Formula, Symmetry, System, Functional, Result
triclinic CdLiBO3, "P-1, no. 2", -, r²SCAN+rVV10, net magnetic moment 0.00 μB/atom
Pb5Bi3, I4/mcm, (211) surface, r²SCAN+rVV10, work function 3.90 eV